| Formula | Symmetry | Case | Functional | γ_surf [J/m^2] |
|---|---|---|---|---|
| Ti2V3N5(100) surface | C2/m | - | r2SCAN meta-GGA | 1.82 |
| Sc4Co2Pd5Sn4(001) surface | P-42m | - | r2SCAN meta-GGA | 1.31 |
| PbGe2O6(10-12) surface | P-31m | - | r2SCAN meta-GGA | 1.20 |
| Cs4(CN)Br3 | Aem2 | (101) surface | r2SCAN meta-GGA | 0.16 |
| SrCoP(101) surface | I4_1md | - | r2SCAN meta-GGA | 0.90 |
| ZrTiVMn3 | P-3m1 | (10-12) surface | r2SCAN meta-GGA | 2.17 |
| NaMgScTe3(01-18) surface | R3m | - | r2SCAN meta-GGA | 0.37 |
| LiSi2N3(010) surface | Pbcn | - | r2SCAN meta-GGA | 2.22 |